crystal  case  functional  remark  result
clean (100) surface of TiN  reaction Co(CO)3(NO) → Co(CO)3* + NO*, 1.16 nm² cell  rev-vdW-DF2//r2SCAN+rVV10  not checked against measurements  reaction energy before product desorption, relative to the separated reactants, with the surface annealed -2.33 eV
Ru(0001), with a quarter layer of O in hcp hollows (2×2)  reaction [C6H5N]* + Hf(NMe2)4 → NMe2* + [C6H5N]Hf(NMe2)3 (Hf(NMe2)4 = tetrakis(dimethylamido)hafnium) at a full inhibitor layer of aniline (bound by aniline → C6H6N* + ½ H2; 4.0 per nm²), less one molecule per cell,, 1.76 nm² cell  rev-vdW-DF2//r2SCAN+rVV10  not checked against measurements; what leaves is a radical  overall reaction energy, separated reactants to separated products 1.85 eV